compound & symmetry & case & method & remark & result \\
\hline
AcLi2BS4(100) surface & I-42m & 6.3 Å thick film & PBEsol & - & electron affinity 4.01 eV \\
TiV2O5(001) surface & Cmcm & 9.7 Å thick film & r²SCAN & - & electron affinity 3.54 eV \\
YMg6Ca & P4/mmm & point defect Zn_Mg (site 1 of 2), on 1 of 24 sublattice sites & r²SCAN & - & DOS within ~0.4 eV of E_F 0.680 states/eV per atom \\
Zn2Ge2P3Sb & C2 & - & HSE06 & - & average volume per atom 22.0 Å^3/atom \\
Mo2TiGe6 & C222 & neutral point defect V_Ge (next to 5 Ge, 2 Mo and 3 Ti), relative to the pure elements, supercell of 36 atoms & r²SCAN+SOC & doubtful: it includes the strain energy of another functional's geometry & formation energy E_f 0.78 eV \\
Zn3Hg3Se4Te2 & Cm & - & HSE12 & - & calculated largest energy gap near the Fermi level 1.195 eV; calculated energy gap between occupied and unoccupied states 1.195 eV \\
Al3Zn4AuSr2 & P-4m2 & neutral point defect V_Al (4-fold site), relative to the pure elements, supercell of 40 atoms & WC & doubtful: it includes the strain energy of another functional's geometry & formation energy E_f 1.77 eV \\
gamma-Nb4N3 & I4/mmm & point defect Mg_Nb (5-fold site), 25% Mg doping & r²SCAN & - & cell length a 4.373 Å; unit cell dimension c 8.589 Å; mean dopant–neighbour distance over the 5 closest atoms 2.189 Å; per-atom volume change ΔV/V_0 -1.352 % \\
GaPd2La & P6_3/mmc & - & PET-MAD-S 1.6 (machine-learned potential) & - & lowest q = 0 optical phonon frequency ν_opt (minus sign if imaginary) 50.39 cm⁻¹ \\
VMo3 & Immm & - & PBEsol & - & bulk modulus B_0 262 GPa \\
ZnPt7Si2 & I4/mmm & - & r²SCAN & - & cell length a 3.960 Å; unit cell dimension c 19.40 Å \\
Co3Cu2 & Cm & Au substituting for Cu (next to 10 Co and 2 Cu), 1 in 12 & r²SCAN & - & cell length a 9.375 Å; unit-cell edge length b 2.497 Å; unit cell dimension c 9.705 Å; mean dopant–neighbour distance over the 12 closest atoms 2.578 Å; per-atom volume change ΔV/V_0 2.115 % \\